Rb3CeDy2S6 [C2/m]
functional: r2SCAN+rVV10 shifted to the HSE06 gap
refractive index at long wavelengths: 2.00
electronic permittivity: 3.99
refractive index at 589 nm: 2.05
birefringence at long wavelengths: 0.076
birefringence at 589 nm: 0.088
Abbe number: 27

C<sub>6</sub>H<sub>5</sub>O<sub>7</sub>PSSn<sub>2</sub> [P-1]
functional: r2SCAN+rVV10 shifted to the HSE06 gap
refractive index at long wavelengths: 1.85
electronic permittivity: 3.41
refractive index at 589 nm: 1.90
birefringence at long wavelengths: 0.199
birefringence at 589 nm: 0.231
Abbe number: 23

NH<sub>4</sub>BAsO<sub>4</sub>F [Cc]
functional: r2SCAN+rVV10 shifted to the HSE06 gap
refractive index at long wavelengths: 1.59
electronic permittivity: 2.52
refractive index at 589 nm: 1.60
birefringence at long wavelengths: 0.025
birefringence at 589 nm: 0.026
Abbe number: 70

AgAs<sub>3</sub>O<sub>8</sub> [C2/m]
functional: r2SCAN shifted to the HSE06 gap
refractive index at long wavelengths: 1.86
electronic permittivity: 3.48
refractive index at 589 nm: 1.92
birefringence at long wavelengths: 0.122
birefringence at 589 nm: 0.161
onset of direct absorption at 1 per μm: 2.67 eV

Li<sub>3</sub>Pu<sub>2</sub>TiS<sub>6</sub> [C2/m]
functional: r2SCAN shifted to the HSE06 gap
refractive index at long wavelengths: 2.71
electronic permittivity: 7.34
refractive index at 589 nm: 3.04
birefringence at long wavelengths: 0.554
birefringence at 589 nm: 0.904
onset of direct absorption at 1 per μm: 1.68 eV

C28H28Br2N4O10Zn [P-1]
functional: r2SCAN+rVV10 shifted to the HSE06 gap
refractive index at long wavelengths: 1.77
electronic permittivity: 3.13
refractive index at 589 nm: 1.82
birefringence at long wavelengths: 0.235
birefringence at 589 nm: 0.266
Abbe number: 22

CaBiSc<sub>2</sub>O<sub>6</sub> [R3]
functional: r2SCAN shifted to the HSE06 gap
refractive index at long wavelengths: 2.30
electronic permittivity: 5.31
refractive index at 589 nm: 2.49
birefringence at long wavelengths: 0.090
birefringence at 589 nm: 0.372
onset of direct absorption at 1 per μm: 1.36 eV

LiTlSrCl<sub>4</sub> [P2<sub>1</sub>/m]
functional: r2SCAN shifted to the HSE06 gap+SOC
refractive index at long wavelengths: 1.81
electronic permittivity: 3.27
refractive index at 589 nm: 1.85
birefringence at long wavelengths: 0.049
birefringence at 589 nm: 0.053
Abbe number: 30